Calculated properties

| Compound | Symmetry | Theory | Density of states within about 0.4 eV of the Fermi energy [states/eV per atom] |
|---|---|---|---|
| ZrI2Cl | Ama2 | rVV10 | 0.590 |